First-principles data

amorphous In-Ga-Zn-O (In:Ga:Zn = 5:1:3), Ga atom (bonded to 4 O; 2.49 Å from the defect) at interstitial H (charge +1; as a hydroxyl; nearest metals Ga at 2.5 Å, In at 2.6 Å, In at 2.6 Å, In at 2.9 Å and In at 3.1 Å) by HSE06 on r2SCAN geometries (remark: such values missed their lab check; a learned potential made the glass; the sign means little, as η is near 1) => C_Q(⁷¹Ga) -20.4 MHz
amorphous InGaZnO$_{4}$ quenched at 3 K/ps, Ga atom (bonded to 4 O; to 5 O without the defect; 3.20 Å from the defect) at an O vacancy holding one H (charge -1; as H on metal; the missing O was bonded to 1 In, 1 Ga and 2 Zn; nearest metals Zn at 1.3 Å, Ga at 1.9 Å, Zn at 1.9 Å, In at 2.6 Å and Ga at 3.2 Å) by HSE06 on r2SCAN geometries (remark: such values missed their lab check; a learned potential made the glass; it may ionize in a larger cell; metals trap two of the electrons, and in HSE06 such forms are almost never as stable as charge +1) => C_Q(⁷¹Ga) -18.0 MHz
amorphous In-Ga oxide (In:Ga = 1:5), Ga atom (bonded to 4 O at 1.81 to 1.88 Å) (the higher in coupling of 2 such), defect-free, quenched sample 6 by HSE06 on r2SCAN geometries (remark: such values missed their lab check; a learned potential made the glass) => C_Q(⁷¹Ga) 23.2 MHz
amorphous Ga-Zn oxide (Ga:Zn = 1:1), Ga atom (bonded to 4 O; 3.16 Å from the defect) at an O vacancy holding one H (charge -1; as H on metal; the missing O was bonded to 2 Ga and 1 Zn; nearest metals Ga at 1.9 Å, Zn at 2.1 Å, Ga at 2.6 Å, Zn at 3.0 Å and Zn at 3.1 Å) by DFT (r2SCAN) (remark: such values missed their lab check; a learned potential made the glass; metals trap two of the electrons) => C_Q(⁷¹Ga) 17.8 MHz, electric-field-gradient (EFG) asymmetry η 0.26